an O vacancy holding one H in amorphous In-Ga-Zn oxide (In:Ga:Zn = 1:2:1), mean over sites
functional: HSE06 (relaxed in HSE06)
remark: a learned potential made the glass; not checked against measurements; leaves out levels buried in the valence band, so may be too shallow; some of its traps are shallow in r2SCAN, and may ionise in a larger cell
filled KS defect level referenced to the conduction-band minimum, charge -1: -1.20 eV

MoP (space group P-6m2), free-standing 0.84 nm thick (10-10) film, 6 atomic layers, unlike faces with the top one P-terminated, with 9.7 N atoms/nm² adsorbed in an ordered layer on the top face, 300 K, current along [1-210]
functional: DFT (r2SCAN)
remark: not checked against measurements; the adsorbed layer is unstable against desorbing as molecules
ballistic Landauer conductance per width: 5.23 G₀/nm
specific ballistic conductance Gb/A: 0.482 ×10¹⁵ S/m²
bulk-normalized ballistic conductance per area: 0.804
fraction of bulk conductivity at the same constant scattering time: 0.637
ballistic conductance relative to the clean film along the same crystal direction: 0.680

wurtzite GaN alloyed with Lu at 25% of the cation sites, zero stress, one Ga36Lu12N48 special quasirandom structure (SQS), single-domain
functional: DFT (PBEsol)
remark: not checked against measurements
elastic constant C11: 266 GPa
elastic constant C12: 129 GPa
elastic constant C13: 113 GPa
elastic constant C33: 246 GPa
elastic constant C44: 72 GPa

NiSi(010) slab with one Cl atom substituted at the Ni site 5.0 Å below its Ni/Si-terminated surface, cell edges b₀ < a₀ < c₀
functional: BEEF-vdW on rescaled rev-vdW-DF2 geometries
remark: the same calculation in rev-vdW-DF2 missed its lab check on pure metals
E_sub (Cl from HCl(g) − ½ H2(g), Ni to FM bulk Ni): 5.39 eV

β-silicon nitride, O interstitial, net spin moment: 1 μB for charge -1, 0 μB for charge -2
functional: HISS
remark: one charge is never the lowest (negative U); the carrier changes its orbital on the way; one vibration describes it poorly; such barriers missed their lab check, and real ones can be far lower
classical electron capture barrier at charge -1 from the configuration coordinate diagram: 1.12 eV
Marcus barrier for conduction-band electron capture by the -1 charge state: 0.53 eV
Marcus hole-capture barrier, q = -2: 0.15 eV

the reaction Co(CH3C(O)CHC(CH2)O)* → Co* + CH3C(O)CHC(CH2)O* on Co/Si-terminated CoSi(100)
functional: RPBE//rev-vdW-DF2
remark: this method puts whole depositions too far uphill
energy of reaction with all species adsorbed separately: 0.42 eV

α-quartz SiO2(0001) with 9.7 F per nm², etch step (*O)SiF3 + FNO(g) → *ONO + SiF4(g) (FNO breaking the last Si-O back bond; once the site has reacted with 1 HF), 1.44 nm² cell
functional: RPBE//r2SCAN+rVV10
remark: not checked against measurements
adsorption energy ΔE_ads of the unreacted species (more negative = more strongly bound): 0.09 eV
reaction energy ΔEr (free reactants → free products): -0.55 eV
relative energy of the adsorbed product state (separated reactants = 0): 0.10 eV
energy required to desorb the volatile reaction product: -0.65 eV

a-InGaZnO (In:Ga:Zn = 2:3:1) with one O atom replaced by N
functional: DD-PBE0
remark: a learned potential made the glass; not checked against measurements, and a related check on crystals missed; the sites that gave a value needn't be typical
σ(ΔE_rxn) over sites for filling V_O from ½N2 (q = 0 → -1, EF = EC): 0.57 eV
σ(ΔE_rxn) over sites for filling V_O from ½N2 (q = +2 → -1, EF = EC): 0.91 eV

an isolated pair of neutral N and Tl atoms, lowest electronic state found, spin-unrestricted
functional: scalar-relativistic r2SCAN
number of excess majority-spin electrons at a distance of 1.8 Å: 2
number of excess majority-spin electrons at a distance of 2 Å: 2

gas-phase dissociative ionization e⁻ + ZnEt(CF3) → Zn(CF3) + C2H5⁺ + 2 e⁻
functional: ωB97M-V//ωB97X-D3(BJ)
remark: not checked against measurements
thermochemical threshold at 0 K: 10.91 eV

a free-standing (111) film of 5 cation layers cut from cubic P-43m ZrO2, at +3% biaxial strain, bare, held to its symmetry
functional: r2SCAN+rVV10
remark: not checked against measurements; keeps its phase only while its symmetry is held
cation layer 1 effective coordination number (layers numbered from the +P face): 6.1
cation layer 2 effective coordination number (layers numbered from the +P face): 7.0
cation layer 3 effective coordination number (layers numbered from the +P face): 7.1
cation layer 4 effective coordination number (layers numbered from the +P face): 7.0
cation layer 5 effective coordination number (layers numbered from the +P face): 5.9

otherwise H-passivated (110) surface of Si, band of the Si-Si stretch of SiH2 bonded to two Si (mixed with the Si-Si stretch of SiH3 bonded to Si; motion of the slab's own bonds; one mode per cell) at the reacting site before the step Si2H5* → SiH* + SiH4(g) (at two bonded surface atoms (Si-Si2H5 and Si-H)), lateral cell size 1.3 nm²
functional: DFT (PBEsol)
remark: not checked against measurements; less sure, as it couples to atoms that were held
IR intensity per cell with the field normal to the surface: 0.0 km/mol

bare CoSi2(111), ending in a Si-Co-Si trilayer, C atom (bonded to 2 O and C) of intact adsorbed acetic acid, coverage 0.91 per nm²
functional: RPBE ΔSCF on r2SCAN+rVV10 geometries
remark: its lab check passed, but had no case like this; at best metastable, as a reacted form is lower
carbon 1s electron binding energy below the Fermi level after calibration against a single experimental peak: 287.47 eV

Ga-Zn-O in the amorphous phase (Ga:Zn at. ratio 1:1), O atom (bonded to 1 Ga and 3 Zn at 1.89 to 2.06 Å), pristine, quenched model 1
functional: DFT (r2SCAN)
remark: such values missed their lab check; a learned potential made the glass
¹⁷O quadrupole coupling constant (C_Q): 1.67 MHz
EFG asymmetry parameter η: 0.86

inward transport of atomic nitrogen at the silicon-terminated (112) facet of MoSi2 in its tetragonal form, most weakly bound N adatom at a coverage of 4.8 atoms/nm² (4 per cell), the rest remaining adsorbed, from its most stable surface site to its most stable subsurface site within 2.15 Å of the surface
functional: rev-vdW-DF2 + harmonic transition-state theory
remark: not checked against measurements
lg(k/s⁻¹) at 200 °C: -8.3
lg(k/s⁻¹) at 300 °C: -4.6
lg(k/s⁻¹) at 400 °C: -1.9

bare Cu(111) versus methylated amorphous SiO2 (SiOCH model) with 2.8 Si-CH3 per nm² and 1.4 OH per nm², initial uptake of bis(ethylcyclopentadienyl)ruthenium after the inhibitor butylphosphonic acid (100 Pa; a layer with a one-molecule gap in each cell wherever it stays, which leaves SiOCH with none), p_precursor = 10 Pa
functional: transition-state theory on rev-vdW-DF2//r2SCAN+rVV10 (no better than guessing on published processes)
remark: this method missed its lab check on sticking probabilities; first steps on ideal surfaces, not a film's selectivity; one patch of a glass that a learned potential made; the limits are for a further step that takes 1 s or no time; the slab may have a lower form; this approach missed its lab check on selectivity; uptake on Cu(111) is rough; uptake on SiOCH may be too high
lower bound on the base-10 logarithm of the uptake rate on Cu(111) relative to SiOCH at 150 °C: -14.3
log10(uptake rate on Cu(111) / uptake rate on SiOCH) at 150 °C, upper limit: -11.3

gas-phase dissociative ionization e⁻ + ZrCpF3 → ZrCpF2⁺ + F + 2 e⁻
functional: r2SCAN-D4//ωB97X-D3(BJ)
remark: not checked against measurements
thermochemical threshold at 0 K: 13.24 eV

single Na atom on a suspended 1T-PtSe2 monolayer containing a single Pt vacancy
functional: r2SCAN+rVV10
remark: this method missed its lab check
ETS − E_free atom for penetration through the sheet: -1.61 eV
ΔETS for passing through the sheet (ref. bulk Na): -0.48 eV
energy at the through-sheet saddle point with respect to an adatom on the defect-free sheet: 0.10 eV

reaction of [Hg(H2O)6]²⁺ with C3H2O4²⁻ in water to give [Hg(C3H3O4)(OH)(H2O)2] and 3 H2O, ligand, in any protonation state: malonate
functional: r2SCAN-D4/SMD//B3LYP-D4 with no outer waters
remark: the same calculation in ωB97M-V/SMD missed its lab check; the method's mean absolute error on like measurements is 8.8 log units
log10 of the stability constant at 25 °C: 19.0

In-site-doped In2O3 (Ia-3) with [Ti]/([Ti] + [In]) = 3.12% (9.5×10²⁰ cm⁻³), neutral dopant in a periodic supercell, site coordinated by 6 O, undoped r2SCAN lattice parameters, site symmetry 2, without SOC
functional: LAK on r2SCAN geometries
remark: the same calculation in HSE06 missed its lab check; another form is close in energy, and other methods may prefer it
Moss–Burstein shift from rigid-band filling of the pure host to the same electron concentration: 1.184 eV
optical effective mass for the same electron doping modeled by a rigid Fermi-level shift in the undoped host: 0.392 m₀
unscreened plasma frequency ħω_p (rigid-band model of the undoped host, same electron density): 1.83 eV

c-C(CH2CH3)(O)CHCHCHCH/Co(0001)
functional: rev-vdW-DF2
shortest C–Co bond length between adsorbate and surface: 2.03 Å
shortest O–Co bond length between adsorbate and surface: 2.01 Å
maximum C–C bond distance in the adsorbate: 1.55 Å
intramolecular C–O bond length of the adsorbed species: 1.46 Å

amorphous In-Ga-Zn-O (In:Ga:Zn = 10:1:1), O atom (neighbours Ga at 1.87 Å (which has 5 O), In at 2.09 Å (6 O), In at 2.19 Å (5 O)), defect-free, melt-quenched sample 3, broadened by 1 eV, energy scale aligned to the experimental peak of ZnO
functional: r2SCAN with a full core hole
remark: not checked against measurements; a learned potential made the glass
O K-edge absorption cross section at the 1st of 2 peaks: 0.92 Mb
O K-edge XAS peak cross-section (peak 2 of 2): 0.67 Mb

Y + Os system (two neutral atoms in free space), lowest state found, positive when the dipole vector (− to +) points toward Os
functional: scalar-relativistic r2SCAN
dipole moment function μ(R) at R = 0.35 Å: -1.71 D
dipole moment function μ(R) at R = 0.4 Å: -3.09 D
dipole moment function μ(R) at R = 0.45 Å: -2.94 D
dipole moment function μ(R) at R = 0.5 Å: -0.78 D
dipole moment function μ(R) at R = 0.6 Å: -2.13 D
dipole moment function μ(R) at R = 0.7 Å: -4.22 D

Ga-Zn-O in the amorphous phase (Ga:Zn at. ratio 2:1), Ga atom (bonded to 4 O at 1.82 to 1.89 Å), pristine, quenched model 2
functional: HSE06 on r2SCAN geometries
remark: such values missed their lab check; a learned potential made the glass
C_Q(⁷¹Ga): 19.6 MHz